Simulation summary

[r²SCAN+U fit to orders, mean field] Sr2FeSbO6 (No. 87), transition: Néel: mean-field Néel temperature T_N from energy mapping = 93 K
[r²SCAN+U fit to orders, mean field] cubic perovskite TlMnCl3 (No. 221), transition: Néel: mean-field Néel temperature T_N from energy mapping = 152 K
[r²SCAN fit to orders, mean field] Ba2Mn2CuAlP4 (No. 49), transition: Néel: mean-field Néel temperature T_N from energy mapping = 1660 K
[r²SCAN+U+rVV10 fit to orders, mean field] AgFe2Cl7 (No. 15), transition: Néel: mean-field Néel temperature T_N from energy mapping = 360 K
[r²SCAN+U+rVV10 fit to orders, mean field] Rb4Fe3Cl12 (No. 166): mean-field Néel temperature T_N from energy mapping = 266 K
[r²SCAN+U fit to orders] LaAc3Fe4O12 (P42/nmc), transition: Néel: mean-field Néel temperature T_N from energy mapping = 961 K, Weiss temperature θ from a fit to spin-configuration energies = -1125 K, spin-wave bandwidth from exchange constants fitted to magnetic orderings = 99 meV, spin-wave speed c from a spin model fitted to the energies of magnetic orderings = 35.3 km s⁻¹
[r²SCAN fit to orders] Pt3VO8 (No. 10), transition: Néel: mean-field Néel temperature T_N from energy mapping = 63 K, Weiss temperature θ from a fit to spin-configuration energies = -76 K, spin-wave bandwidth from exchange constants fitted to magnetic orderings = 33 meV, spin-wave speed c from a spin model fitted to the energies of magnetic orderings = 27.5 km s⁻¹
[r²SCAN fit to orders, mean field] CaIrO4 (No. 13), transition: Néel: mean-field Néel temperature T_N from energy mapping = 852 K
[r²SCAN+U fit to orders] WMoF6 (No. 123), transition: Néel: mean-field Néel temperature T_N from energy mapping = 410 K, Weiss temperature θ from a fit to spin-configuration energies = -404 K, spin-wave bandwidth from exchange constants fitted to magnetic orderings = 80 meV, spin-wave speed c from a spin model fitted to the energies of magnetic orderings = 25.1 km s⁻¹
[r²SCAN+U fit to orders, mean field] FeCl3 (No. 167), transition: Néel: mean-field Néel temperature T_N from energy mapping = 485 K
[r²SCAN+U fit to orders] NdVO3 (No. 62), transition: Néel: mean-field Néel temperature T_N from energy mapping = 131 K, Weiss temperature θ from a fit to spin-configuration energies = -4 K, spin-wave bandwidth from exchange constants fitted to magnetic orderings = 51 meV, spin-wave speed c from a spin model fitted to the energies of magnetic orderings = 10.9 km s⁻¹
[r²SCAN fit to orders, mean field] Mn2SeS (No. 160), transition: Néel: mean-field Néel temperature T_N from energy mapping = 361 K